rhombohedral ordered Sn0.125Si0.875 in R3m, No. 160, -1% biaxial strain in the (0001) plane | GFN1-xTB (tight binding) | strain-induced change in total energy: 2.390 meV per atom | average in-plane stress (σxx + σyy)/2 (tensile > 0): -1.607 GPa
monoclinic SO3 in P2_1/c, No. 14, +0.75% biaxial strain in the (001) plane | rVV10 | strain-induced change in total energy: 0.226 meV per atom | average in-plane stress (σxx + σyy)/2 (tensile > 0): 0.360 GPa
trigonal Mg2CdO3 in P-3m1, No. 164, +1.6% biaxial strain in the (10-10) plane, other dimensions held | LDA | strain-induced change in total energy: 6.271 meV per atom | average in-plane stress (σxx + σyy)/2 (tensile > 0): 5.851 GPa
orthorhombic Hg2ZnSeTe2 in Imm2, No. 44, -2.4% uniaxial strain along [100] | GGA-PBEsol | strain-induced change in total energy: 2.611 meV per atom | σ (uniaxial, tension positive): -1.156 GPa
cubic CrMn2Ni in Fm-3m, No. 225, +2.4% biaxial strain in the (001) plane | PET-OMat-S (machine-learned potential) | strain-induced change in total energy: 5.734 meV per atom | average in-plane stress (σxx + σyy)/2 (tensile > 0): 3.654 GPa
rhombohedral Ti3Si4C7 in R3m, No. 160, +2% biaxial strain in the (10-10) plane, other dimensions held | BEEF-vdW | strain-induced change in total energy: 12.53 meV per atom | average in-plane stress (σxx + σyy)/2 (tensile > 0): 8.379 GPa
Zn2STe in P3m1, +2.4% biaxial strain in the (11-20) plane | r²SCAN | strain-induced change in total energy: 9.673 meV per atom | average in-plane stress (σxx + σyy)/2 (tensile > 0): 2.650 GPa
rhombohedral In4Ga3P3As4 in R3m, No. 160, -3% uniaxial strain along [0001] | PET-OMat-S (machine-learned potential) | strain-induced change in total energy: 7.441 meV per atom | σ (uniaxial, tension positive): -3.054 GPa